Computed values

tantalum nitride (TaN) in #187, cleavage fracture on (11-20) planes, WC structure, interlayer spacing of 1.47 Å at the cut, mixed Ta/N termination on both faces; r²SCAN (remark: not checked against measurements; r2SCAN probably overstates the clean faces' magnetism); relaxed work of separation W_sep in the 1×1 surface cell (both surfaces combined): 6.81 J m-2; rigid decohesion energy (sum over both surfaces, no relaxation): 7.94 J m-2; theoretical cohesive strength for rigid-block separation: 67.7 GPa; opening δ at σ_max: 0.55 Å; rigid W_sep per broken bond: 1.82 eV